Computed values

[r²SCAN] Ba2Bi (space group I4/mmm) (remark: without dispersion, so weakly bound layers or chains may lie too far apart): unit-cell parameter a = 5.324 Å, unit cell dimension c = 19.261 Å
[r²SCAN] yttrium-doped Hf₀.₅Zr₀.₅O₂ in the polar Pca2_1 phase, Y on 6.25% of cation sites with compensating V_O on 1.56% of O sites, +3% biaxially strained (111) film, disorder represented by a single Hf₁₅Zr₁₅Y₂O₆₃ SQS, concerted polarization flip along the tetragonal pathway (remark: the same calculation in r2SCAN+rVV10 missed its lab check; the tetragonal structure is distorted; real films switch at far lower fields): intrinsic Ec from the steepest slope of the path (forward) = 21.6 MV/cm, backward intrinsic coercive field (maximum-slope estimate from the switching path) = 6.5 MV/cm
[DD-r2SCAN] InGaZnO₄ (space group #10), Se incorporated on the O sublattice, cation-ordered structure, O site coordinated by 1 Ga + 3 In (mean distance 2.15 Å), total magnetic moment 0 μB for q = +4 and 1 μB for q = +3 (remark: it has rearranged away from the named sites; one charge is never the lowest (negative U); an unsure charge correction; from an extrapolated curve; such barriers missed their lab check, and real ones can be far lower): ΔEb for electron capture, q = +4 (classical, from potential energy curves along the configuration coordinate) = 0.01 eV, Marcus activation energy for electron capture by the defect in charge state +4 = 0.00 eV, ΔEb for h⁺ capture (Marcus), initial charge state +3 = 0.01 eV
[r2SCAN+rVV10//rev-vdW-DF2] the reaction RuO3* → RuO2* + O* on Ru(0001) precovered with 5.9 N per nm², 1.02 nm² cell (remark: the same calculation in rev-vdW-DF2 missed its lab check on clean surfaces' barriers; any barrier to entering the layer is left out): transition-state level on the energy profile, with the gas-phase reactant as zero = -3.85 eV